| Compound | Symmetry | System | Functional | Result |
|---|---|---|---|---|
| FeNi<sub>2</sub>Pt | #12 | - | optB86b-vdW | magnetic moment 1.1 Bohr magnetons per atom |
| Au3Ag3Sn2 | Pm | +1.5% shear strain between [001] and [010] | PBEsol | mean nearest-neighbour distance 2.863 angstrom; minimum first-shell distance around Sn 2.928 angstrom; maximum distance from Sn to its first-shell neighbors 3.067 angstrom |